Calculations on rhombohedral Zr₄CN₃ (space group R3̄m, No. 166) (at 9 gigapascals) with vdW-DF3-opt1 yield a density of states within about 0.2 eV of the Fermi level of 0.294 states/eV per atom.
With HSE12s, we obtain for trigonal Si₅C (space group P3m1, No. 156) (constrained to the Ge₅C lattice) a density of states within about 0.2 eV of the Fermi level of 0.025 states/eV per atom.
Calculations on rhombohedral BaCuGe₂ (space group R3̄m, No. 166) (constrained to the BaPdGe₂ lattice) with PBEsol (remark: doubtful: the average over energy may be far from the value at the Fermi level itself, and can even change the other way) yield a density of states within about 0.2 eV of the Fermi level of 0.473 states/eV per atom.
With PBEsol, we obtain for tetragonal Co₂NiRu₅ (space group I4/mmm, No. 139) a density of states within about 0.2 eV of the Fermi level of 1.288 states/eV per atom, a spin polarisation near the Fermi level of 4.72 % and a largest spin moment on one atom of 0.575 μB.
With rev-vdW-DF2, we obtain for BaSrPt2Ge6 (space group Amm2) (-0.5% uniaxial strain along [001]) a density of states within about 0.2 eV of the Fermi level of 0.328 states/eV per atom, an energy relative to the unstrained cell of 0.133 meV/atom and a uniaxial stress, positive in tension of -0.453 GPa.
Calculations on rhombohedral BaRh₂Zn (space group R3̄m, No. 166) with r²SCAN+D3(BJ) yield a density of states within about 0.2 eV of the Fermi level of 0.566 states/eV per atom and a mean Fermi velocity of 2.562 10⁵ m/s.
Calculations on tetragonal SrCaLa₂Au (space group P4/mmm, No. 123) with HSE06 yield a density of states within about 0.2 eV of the Fermi level of 1.260 states/eV per atom.
Calculations on tetragonal PtCu₃Al₄ (space group P4/mmm, No. 123) with r2SCAN yield a density of states within about 0.2 eV of the Fermi level of 0.244 states/eV per atom.
With optB88-vdW, we obtain for tetragonal YHfZr₂N (space group P4/mmm, No. 123) a density of states within about 0.2 eV of the Fermi level of 1.009 states/eV per atom.
With WC, we obtain for tetragonal Ag₂LaSi₂ (space group P4/mmm, No. 123) a density of states within about 0.2 eV of the Fermi level of 0.404 states/eV per atom.
Calculations on Ta2TiNb3 (space group R-3m) (on the lattice of Ta2Nb3V) with r2SCAN yield a density of states within about 0.2 eV of the Fermi level of 1.192 states/eV per atom.
Calculations on trigonal Ga₃NPSb (space group P3m1, No. 156) with HSE06 (remark: doubtful) yield a density of states within about 0.2 eV of the Fermi level of 0.079 states/eV per atom.